DFT results

SnAu6Pd (Amm2) by r²SCAN => plasma frequency 5.76 eV, RMS Fermi velocity 8.07 ×10⁵ m/s, product of resistivity and mean free path 13.0 ×10⁻¹⁶ Ω m², smallest principal plasma frequency 5.02 eV, plasma frequency along the direction where it is highest 6.65 eV, ρ × λ (best axis) 10.1 ×10⁻¹⁶ Ω m²
FeZr3Sc3Sb2 (P-62m) by r²SCAN => plasma frequency 1.88 eV, RMS Fermi velocity 2.42 ×10⁵ m/s, product of resistivity and mean free path 37.3 ×10⁻¹⁶ Ω m², smallest principal plasma frequency 1.32 eV, plasma frequency along the direction where it is highest 2.67 eV, ρ × λ (best axis) 19.7 ×10⁻¹⁶ Ω m²